DFT results

## Na3Bi (Fm-3m), (110) surface, 10.8 Å film
DFT-HSE06 results
VBM depth below vacuum: 3.32 eV

## Cu3Au-type MnZn3, neutral H_i, supercell size: 32 atoms, chemical potential limit: Mn-rich
vdW-DF-C09 results
remark: not the ground state; doubtful: it includes the strain energy of another functional's geometry
formation enthalpy: 0.14 eV